MgScO(BO₃) (space group Pnma) by r2SCAN => rigidity modulus 72.0 GPa, E 186 GPa, Poisson's ratio 0.29, ρ_calc 3.35 g/cc, bulk modulus 144 GPa, universal anisotropy 0.72; vs experimental value: density = 3.325 g/cm³ (warwickite, X-ray diffraction)